We ran DFT (r2SCAN) on CaEuBe3O5 (space group P3) and found that its formation energy is -2.96 eV/atom.
We ran DFT (r2SCAN) on Ti3NbAl2 (space group P-3m1) and found that its formation energy is -0.36 eV/atom.
When LaTeF (space group Pnma) is calculated with r2SCAN with spin-orbit coupling, the spin splitting at the valence edge in r2SCAN is 0.000 meV, the Rashba coefficient of the valence edge in r2SCAN is 0.00 eV Å, the spin splitting at the conduction edge in r2SCAN is 0.000 meV, the Rashba coefficient of the conduction edge in r2SCAN is 0.00 eV Å and the valley splitting of the valence edge in r2SCAN is 0.000 meV.
When AsSBr (space group P21/c) is calculated with r2SCAN+D4, the formation energy is -0.32 eV/atom.
When Ta2Co3Si (space group R-3m) is calculated with DFT (r2SCAN), the formation energy is -0.39 eV/atom.
We ran r2SCAN0 on LiMgF3 (space group C2/m) and found that its volume is 10.3 Å³/atom.
When La2Co2O5 (space group Pmc2_1) is calculated with DFT (r2SCAN), the largest altermagnetic splitting is 0.05 eV, the mean altermagnetic splitting is 0.009 eV and the lead of the best altermagnetic order over the best other is 13.4 meV per magnetic atom.
When K3Ac2Ta3O12 (space group R-3) is calculated with hybrid DFT (HSE06), the volume is 14.2 Å³/atom.